Simulation summary

formula, space group, system, method, result
triclinic copper(II) niobate, P-1, at 600 K, DFT-r2SCAN, phonon thermal conductivity in the a direction inside one 100 nm grain 4.1 W/m·K; κL ∥ b (within one 100 nm grain) 3.7 W/m·K; intragrain lattice thermal conductivity along c for a grain size of 100 nm 2.8 W/m·K
monoclinic hafnium tritelluride, P21/m, -, PBEsol+SOC, Eliashberg coupling constant λ 0.38; relative contribution of the three lowest phonon branches to λ 22 %; superconducting transition temperature 0.11 K; superconducting critical temperature Tc (anisotropic calculation) 0.14 K; Tc^McMillan 0.14 K; Tc (Allen-Dynes) 0.14 K